Calculations on W on ZnTe(001) with r²SCAN yield an interface energy of 2.26 J/m².
Calculations on TiIr on 6H-SiC(0001) with r²SCAN yield an interface energy of 1.45 J/m².
Calculations on CrB on c-BN(001) with r²SCAN yield an interface energy of 5.20 J/m².
With r²SCAN, we obtain for CoSi on GaSb(001) an interface energy of 1.44 J/m².
With r²SCAN, we obtain for HfB<sub>2</sub> on 6H-SiC(0001) an interface energy of 1.58 J/m².
Calculations on HfGe<sub>2</sub> on SiGe(110) with r²SCAN yield an interface energy of 1.08 J/m².
Calculations on CuAl<sub>2</sub> on Ge(110) with r²SCAN yield an interface energy of 0.89 J/m².
With r²SCAN, we obtain for TaIr<sub>3</sub> on BP(001) an interface energy of 1.91 J/m².
Calculations on TiGe<sub>2</sub> on CdSe(0001) with r²SCAN yield an interface energy of 0.53 J/m².
Calculations on ZrRu on H-terminated diamond(001) with r²SCAN yield an interface energy of 2.44 J/m².
With r²SCAN, we obtain for RuO2 on ZnTe(110) an interface energy of -0.04 J/m².
With r²SCAN, we obtain for HfSi on AlGaAs<sub>2</sub>(110) an interface energy of 1.22 J/m².
With r²SCAN, we obtain for Pd<sub>3</sub>B on AlN(0001) an interface energy of 1.84 J/m².
Calculations on Ta<sub>2</sub>Si on GaSb(110) with r²SCAN yield an interface energy of 1.59 J/m².
Calculations on NiSb2 on Ga2AsSb(001) with r²SCAN yield an interface energy of 0.96 J/m².
With r²SCAN, we obtain for Zr<sub>3</sub>Ir on SiGe(001) an interface energy of -0.54 J/m².
With r²SCAN, we obtain for Ta on N-terminated diamond(110) an interface energy of 4.61 J/m².
With r²SCAN, we obtain for ScRh on 3C-SiC(001) an interface energy of 1.23 J/m².
Calculations on Rh on GaAs(110) with r²SCAN yield an interface energy of -0.13 J/m².
Calculations on Ni on β-Ga<sub>2</sub>O<sub>3</sub>(010) with r²SCAN yield an interface energy of 2.38 J/m².
With r²SCAN, we obtain for PdTe<sub>2</sub> on α-Ga<sub>2</sub>O<sub>3</sub>(0001) an interface energy of 1.40 J/m².
Calculations on V2C on O-terminated diamond(111) with r²SCAN yield an interface energy of -3.25 J/m².
With r²SCAN, we obtain for WIr on Si(111) an interface energy of 0.02 J/m².
Calculations on TaSi<sub>2</sub> on Si(001), with As segregation with r²SCAN yield an interface energy of 1.52 J/m².